| Crystal | Symmetry | Case | Method | Result |
|---|---|---|---|---|
| ordered Cd₀.₅Zn₀.₅ | P6̄m2 | (112̄0) surface, film thickness 7.3 Å | revPBE | calculated band gap 0.0 eV |
| ZnLaSbO | - | film, in (100) orientation,, ≈8-Å-thick layer with the outermost Sb substituted by As, indices in the ordered crystal's lattice basis | HSE06 | ionisation energy 3.2 eV |